According to r2SCAN+rVV10, W(110) on ZnTiO3(0001) (ilmenite structure) has an equilibrium interfacial distance d<sub>0</sub> of 2.00 Å.